crystal & space group & case & functional & result \\
\hline
HfZr3CN3 & P3m1 & - & PBEsol & average DOS within approximately ±0.4 eV of the Fermi level 0.262 states/eV per atom \\
L21 Co2FeSi & - & substitutional vanadium impurity at the Fe site, sublattice concentration 1/8 & MACE-MPA-0 (machine-learned potential) & substitution energy E_sub -0.24 eV \\